[TASK] an O vacancy near the interface of SiO2 on 4H-SiC(11-20), 4.9 Å into the amorphous SiO2 from interface 1, at a site bonded to 2 Si (remark: one site in one model; a metastable level in HSE06; not converged with the cell's size; the same calculation in HSE06 missed its lab check): trap energy ET − EV for the +2/+1 transition, with EV of 4H-SiC = 2.21 eV